Computed values

At the RPBE level, S substituting for Al at the coincidence interface of IrAl(110) with Ta-terminated WC-type TaN(0001) (one solute atom per 1.14 nm², matched at 9:16 surface cells, rotated by 5.9°, TaN strained by -0.4% and -4.2%) (remark: not checked against measurements; an idealized interface, with no sites tried inside the TaN) shows a segregation energy from a substitutional site in bulk IrAl (negative if bound) (most stable site) of -2.03 eV.

According to DFT (PBEsol), W substituting for Ir at the Σ3 (112)[1-10] symmetric tilt grain boundary in CsCl-type IrAl (one solute atom per 0.88 nm²) (remark: not checked against measurements) has a segregation energy from a substitutional site in bulk IrAl (negative if bound) (most stable site) of -0.26 eV.

According to RPBE, Si substituting for Al at the metastable form of the coincidence interface of IrAl(110) with O-terminated α-quartz SiO2(0001) (one solute atom per 1.27 nm², with SiO2 strained 1.4% and -0.6% to fit a 10:6 surface-cell match at 0° rotation) (remark: not checked against measurements; an idealized interface, with no sites tried inside the SiO2; the partner has distorted; the clean interface may be only metastable) has a segregation energy from a substitutional site in bulk IrAl (negative if bound) (most stable site) of -1.25 eV.